DFT results

* TiCrRu5Ir (Amm2): PET-OMat-S (machine-learned potential) volume 13.9 Å³/atom
* BaPb2F6 (Immm): r2SCAN meta-GGA volume 18.1 Å³/atom
* SrZrN2 (R-3m), +3.6% biaxial strain in the (0001) plane: HSE06 hybrid DFT volume 15.3 Å³/atom
* tetragonal Ga2InP3 (I-4m2): DFT-LDA volume 21.5 Å³/atom
* cubic InRh2Ti (Fm-3m): TM volume 15.5 Å³/atom
* tetragonal PdRu3Y4 (P4/mmm): HISS volume 19.8 Å³/atom
* Cd5HgS6 (P3m1): PET-MAD-S 1.6 (machine-learned potential) volume 25.5 Å³/atom
* orthorhombic PtNO2F6 (Cmmm), pressurized to 1.5 GPa: optPBE-vdW volume 12.6 Å³/atom
* BeZn3Te4 (I-42m), -2% biaxial strain in the (001) plane: PET-OMAD-S+D3(BJ) (machine-learned potential) volume 25.0 Å³/atom
* rhombohedral AlYSc2O6 (R-3): WC volume 11.7 Å³/atom
* NaTe (R3m): BLYP volume 35.2 Å³/atom
* rhombohedral MnCaF6 (R-3): HISS volume 15.7 Å³/atom
* tetragonal Pd4S (P-42_1c): r2SCAN meta-GGA volume 14.9 Å³/atom
* 1T-HfS2, -1.5% uniaxial deformation along [11-20]: rev-vdW-DF2 volume 21.7 Å³/atom
* infinite-layer CuSrO2, biaxial ε_∥ = +1.6%, (001) plane: HSE06 hybrid DFT volume 13.5 Å³/atom
* tetragonal GaRu3Ti2 (P4/mmm): revTPSS volume 13.9 Å³/atom